- reaction Rh(EtCp)(cod)* + O* → Rh(cyclo[C(CHCH3)CHCHCHCH])(cod)* + OH* on Rh(111) precovered with 7.6 O per nm², 1.57 nm² cell, cod: 1,5-cyclooctadiene: rev-vdW-DF2 (remark: the layer has a lower arrangement that the search missed; the search may have missed a lower arrangement of the layer) C-H distance in the transition state (breaking bond) 1.41 Å, H-O distance in the transition state (forming bond) 1.21 Å, magnitude of the transition state's imaginary frequency (rigid slab) 1393 cm-1, net Bader charge on the adsorbate in the transition state 0.11 e, zero-point correction to the forward barrier -0.18 eV